## ScPd6Sb (P4/mmm), As substituting for Sb, 1 in 4
r2SCAN results
a-axis lattice constant: 5.610 Å
c-axis length: 4.011 Å
average of the 12 shortest interatomic distances from the doping site: 2.807 Å
per-atom volume change ΔV/V_0: -0.813 %

## Al4AsSb3 (P3m1, #156)
MACE-MPA-0 (machine-learned potential) results
formation energy from the elements: -0.22 eV per atom

## AsSb4P (Cm, #8)
r²SCAN+D3(BJ) results
E_mix (ref. AsP5 and AsSb5, both Cm): 20.05 meV atom⁻¹

## body-centered cubic Na, Bi_Na, on 1 of 32 sublattice sites
r²SCAN+SOC results
ΔE_sub: -1.35 eV

## Ti3S5Te (P31m, #157)
BEEF-vdW results
cell volume per atom: 22.4 Å³/atom

## Pd2CsF5 (C2/m, #12), neutral He_i, 32-atom supercell, elemental reference states
r²SCAN+SOC results
remark: doubtful: it includes the strain energy of another functional's geometry
ΔE_f: -0.32 eV

## GaV5Ge2(101) surface (I4/mcm, #140), film thickness 8.5 Å
HSE06 results
theoretical E_gap: 0.00 eV

## ZnNi4O5, thin film exposing the (001) face, thickness ≈ 7 Å, indexed as {110} in the underlying cubic cell, Fe substituted for the outermost Ni
HSE06 results
remark: doubtful
theoretical E_gap: 1.63 eV

## Hg2Cd3Te5 (Cm, #8)
HSE06 results
theoretical max. energy gap near E_F: 0.792 eV
theoretical energy gap between occupied and unoccupied states: 0.792 eV

## Ag3Rb2CsP2 (R-3m, #166)
TM results
formation energy from the elements: -0.30 eV per atom

## WCoPt (Imm2), (010) surface, 9.2 Å film
HSE06 results
remark: doubtful
WF: 4.91 eV

## Sn2Ti6O(111) surface (Fm-3m, #225), film thickness 9.5 Å
BEEF-vdW results
remark: doubtful: it includes the strain energy of another functional's geometry
surface energy: 1.66 J m⁻²

## Ti2FeSi2(100) surface (P4/mbm, #127), film thickness 12.0 Å
r²SCAN+rVV10 results
remark: doubtful
surface energy: 2.65 J m⁻²

## Hf8B3C5 (I4/mmm, #139)
MACE-MPA-0 (machine-learned potential) results
cell volume per atom: 13.3 Å³/atom

## Pb3SSe2 (P21/m, #11), neutral Va_Se (site 1 of 2), 24-atom host supercell
PBE0 results
theoretical max. energy gap near E_F: 0.943 eV
theoretical energy gap between occupied and unoccupied states: 0.943 eV

## MoLiRbO4 (P63, #173)
HSE06 results
electron band mass: 4.76 m_e

## α-SnO (P4/nmm, #129), Lu_Sn, on 1 of 16 sublattice sites
rVV10 results
electronic density of states near the Fermi level (within about 0.4 eV): 0.118 states/eV per atom

## rhombohedral Sb, Pd_Sb, on 1 of 32 sublattice sites
BEEF-vdW results
remark: doubtful: it includes the strain energy of another functional's geometry
ΔE_sub: 0.34 eV

## K8Na3Tl13 (R-3m), neutral K vacancy (16-fold site), 24-atom cell, from the pure elements
r²SCAN+SOC results
remark: doubtful: it includes the strain energy of another functional's geometry
ΔE_f: 0.95 eV

## In2TeSe (P63mc)
HSE06+D3 results
a-axis lattice constant: 4.176 Å
c-axis length: 17.67 Å
crystal density: 5.428 g/cc
mean NN distance: 2.739 Å
average spacing between neighboring layers: 8.836 Å

## SnInPd2Sr(100) surface (P4/nmm, #129), film thickness 7.0 Å
r2SCAN results
WF: 3.65 eV

## Pt3Mg5 (P-1, #2), neutral Va_Pt (8-fold site), 32-atom host supercell
WC results
electronic density of states near the Fermi level (within about 0.4 eV): 0.343 states/eV per atom

## barytocalcite CaBaC2O6(010) surface, film thickness 10.4 Å
MACE-MPA-0 (machine-learned potential) results
surface energy: 0.84 J m⁻²

## Al7AuSr2 (P4mm, #99), Zn_Al (site 1 of 5), on 1 of 28 sublattice sites
HISS results
electronic density of states near the Fermi level (within about 0.4 eV): 0.245 states/eV per atom